Calculated properties

r²SCAN predicts that a Ga atom (bonded to 4 O; 2.85 Å from the defect) at interstitial H (charge -1; as H on metal; nearest metals Ga at 1.6 Å, Zn at 2.0 Å, Ga at 2.7 Å, Ga at 2.8 Å and Zn at 3.0 Å) in amorphous InGaZnO4 quenched at 3 K/ps (remark: not checked against measurements; a learned potential made the glass; usually not the lowest form at this charge; without the cell's charged background, about 0.2 eV higher per unit of positive charge; with the core hole its sign may differ) has an initial-state Ga 1s binding-energy shift (relative to its element's mean in the defect-free film) of 0.02 eV and an initial-state Ga 1s binding-energy shift (relative to the same atom without the defect) of 0.01 eV.